crystal; system; method; remark; E_a(from adsorbed state, 250 °C) in the Arrhenius rate law [eV]; log10 of the prefactor of the reaction from the adsorbed state in s⁻¹ at 250 °C; decadic logarithm of the rate coefficient in s⁻¹ for reaction out of the adsorbed state at 250 °C; base-10 logarithm of the reverse rate coefficient in s⁻¹ at 250 °C; log10 γ (γ = reaction probability per collision) at 250 °C
amorphous SiO2 with 4.1 OH per nm²; "reaction O-H* + Hf(NMe2)4 → O-Hf(NMe2)3* + HNMe2 (Hf(NMe2)4 = tetrakis(dimethylamido)hafnium) at a full inhibitor layer of butyl(dimethylamino)dimethylsilane (bound by SiMe2(nBu)(NMe2) + H* → SiC6H15* + C2H7N; 2.1 per nm²), 1.45 nm² cell, gas at 10 Pa"; transition-state theory on r²SCAN+rVV10; "not checked against measurements; from a constrained structure, not a true saddle; one patch of a glass that a learned potential made; the slab has a lower form; the true top may be higher; with estimated vibrations"; 0.97; 9.9; 0.5; 1.1; -11.7